DFT results

crystal, symmetry, method, net moment [μB per atom]
ZnNiO2, #123, r²SCAN+U+rVV10, 0.00